Calculated properties

bixbyite indium oxide [Ia-3], Zn–Hf complex (Zn_In–Hf_In), charge +1, spin 1/2, on the In site with 6 O at a mean 2.19 Å and the In site with 6 O at a mean 2.19 Å, about C1 symmetry, nucleus: In with 6 O at 2.16 to 2.24 Å, 2.24 Å from the atom with the most spin by HSE06 hybrid DFT (remark: a lower, rearranged state exists) => CQ(¹¹⁵In) 156 MHz, ηQ 0.30, net unpaired spin inside the atomic Voronoi polyhedron -0.004 electrons, atomic s spin population ρs (PAW sphere) -0.003 electrons, p contribution to the site's PAW-sphere spin magnetisation -0.004 electrons
InGaZnO4 [P2/m], Os on Ga's site, Ga and Zn ordered in rows, charge 0, spin 3/2, about Cs symmetry, nucleus: In with 6 O at 2.14 to 2.24 Å, 3.63 Å from the atom with the most spin, mean of 2 alike by r2SCAN on HSE06 geometries => CQ(¹¹⁵In) 159 MHz, net unpaired spin inside the atomic Voronoi polyhedron 0.003 electrons
gallium nitride, Mn–In complex (Mn_Ga–In_Ga), charge +1, spin 3/2, about C1 symmetry, nucleus: In with 4 N at 2.09 to 2.16 Å, part of the defect, 3.21 Å from the atom with the most spin by PBEsol on HSE06 geometries => CQ(¹¹⁵In) 115 MHz, net unpaired spin inside the atomic Voronoi polyhedron 0.009 electrons